First-principles data

* substitutional Co on the Al site at the Al₃Sc(111)/Ti(0001) coincidence interface, one solute atom per 0.87 nm², matched at 1:4 surface cells, rotated by 0°, Ti strained by -1.6% and -1.6%: RPBE (remark: not checked against measurements; an idealized interface, with no sites tried inside the Ti) minimum segregation energy over all sites, relative to a substitutional site in bulk Al₃Sc (negative if bound) 0.24 eV
* P_Sc substitutional defect at the coincidence-site interface of Al₃Sc(111) and Ta-terminated WC-structured TaN(0001), one solute atom per 0.87 nm², matched at 1:4 surface cells, rotated by 0°, TaN strained by -1.6% and -1.6%: RPBE (remark: not checked against measurements; an idealized interface, with no sites tried inside the TaN) minimum segregation energy over all sites, relative to a substitutional site in bulk Al₃Sc (negative if bound) -1.12 eV
* Mn substituted at Sc sites of the Al₃Sc(111)/3C-SiC(111) coincidence interface, Si-terminated on the 3C-SiC side, substituting on the most open Sc site, one solute atom per 1.16 nm², matched at 4:13 surface cells, rotated by 13.9°, SiC strained by 4.1% and 4.1%: r²SCAN (remark: not checked against measurements; an idealized interface, with no sites tried inside the SiC) segregation energy relative to a substitutional site in bulk Al₃Sc (negative = favorable segregation) -0.26 eV